With r2SCAN+rVV10, we obtain for Nb$_{2}$SnTe$_{6}$ in C2/m an average distance from Nb to its 6 nearest neighbors of 2.815 angstrom.
Calculations on Ga4Al4P7As in R3m with DFT-PBEsol yield a calculated maximum bandgap in the neighbourhood of the Fermi energy of 0.997 eV and a calculated ε(lowest unoccupied) − ε(highest occupied) of 0.997 eV.
With r2SCAN+SOC, we obtain for Ti$_{3}$Se$_{4}$ in P6$_{3}$/m a DOS near E$_{F}$ (about ±0.4 eV) of 0.599 states/eV per atom.
With DFT-PBEsol, we obtain for the (1 1 0) surface of quaternary Heusler CrFeCoGe (4.0 Å thick film) (remark: doubtful) an avg. NN distance r$_{NN}$ of 2.353 angstrom, a vertical distance between the film's topmost and bottommost nuclei of 2.318 angstrom and a min. internuclear distance of 2.308 angstrom.
Calculations on the (0 1 0) surface of Fe$_{2}$CoNi$_{3}$ in Cmmm (15.7 Å thick film) with DFT-PBEsol yield a DOS near E$_{F}$ (about ±0.2 eV) of 0.774 states/eV per atom, a spin polarization near the Fermi level of -66.75 % and a highest spin magnetic moment among all atomic sites of 2.974 Bohr magnetons.
Calculations on VIn$_{15}$ in Immm (closely spaced impurity pair) with DFT-PBEsol yield a DOS near E$_{F}$ (about ±0.4 eV) of 0.525 states/eV per atom, a spin polarization near the Fermi level of 10.95 %, a net spin magnetic moment per cell of 5.339 Bohr magnetons and a highest spin magnetic moment among all atomic sites of 2.519 Bohr magnetons.
Calculations on a (110) surface slab of Ca$_{5}$ZnIn$_{4}$ (approx. thickness 8 Å, Al instead of the outermost In) with DFT-HSE06 yield a WF of 3.41 eV.
With r2SCAN+D3(BJ), we obtain for a neutral O monovacancy (V$_{O}$) (2-fold site) in AuAsO$_{3}$ in C2/m (30 atoms per supercell, pure elements as reference) an E$_{f}$ of 3.32 eV.
With DFT-r2SCAN, we obtain for the (110) surface of Y8RuCu2 in C2/m (9.6 Å film) a surface energy γ of 1.13 J/m².
Calculations on Mg$_{7}$In in C2/m with DFT-r2SCAN yield a lattice parameter a of 6.340 angstrom, a b of 6.317 angstrom and a lattice constant c of 9.499 angstrom.
Calculations on a neutral Te monovacancy (V$_{Te}$) (site 1 of 6) in Cd$_{3}$Hg$_{2}$ZnTe$_{6}$ in P1 (36 atoms per supercell, pure elements as reference) with DFT-HSE06 (remark: doubtful: it includes the strain energy of another functional's geometry) yield an E$_{f}$ of 1.93 eV.
With DFT (LDA), we obtain for a Ni-on-Mn substitution (Ni(Mn)) in Cu2InMnSe4 in I-42m (1 in 4) (remark: doubtful: it includes the strain energy of another functional's geometry) a substitutional energy of 0.47 eV.
Calculations on Cd$_{3}$Zn$_{2}$S$_{2}$Te$_{3}$ in R3m with DFT-HSE06 yield a calculated lowest direct bandgap of 0.799 eV.
With DFT-r2SCAN, we obtain for S replacing Te (S$_{Te}$) in Sc$_{4}$CuTe in P2$_{1}$/m (site fraction 1/4) a DOS near E$_{F}$ (about ±0.4 eV) of 0.949 states/eV per atom.
With SOGGA, we obtain for MoFe$_{4}$ in P$\bar{1}$ a magnetic moment of 1.69 μB/atom.
With DFT-PBEsol, we obtain for a (001) film of ScHfNi (about 8 Å thick (on the ordered crystal's own axes), with Ti for the outermost Sc) a WF of 3.69 eV.